SiSn (Pmma), at 4 GPa / LDA (VWN) / calculated band gap: 0.00 eV
Rb2H2Te (C2/c), +0.8% biaxial strain in the (100) plane / HSE06 / calculated band gap: 3.85 eV
Li2InBS4 (I-4) / HSE06 / calculated band gap: 4.13 eV
Co4Al3Sn (P4/mmm), on the lattice of Co4Al3Ge / HSE06 / calculated band gap: 0.00 eV